With HSEsol, we obtain for the orthorhombic PtSbSe(010) surface (space group Pmn21, orthorhombic) (5.2 Å thick film) (remark: doubtful: it includes the strain energy of another functional's geometry) a surface energy σ of 1.34 J/m².

With DFT (r2SCAN), we obtain for a neutral Y interstitial in Y2TaNbSi2 (space group P-4m2) (24-atom cell, from the pure elements) an E_f of 3.79 eV.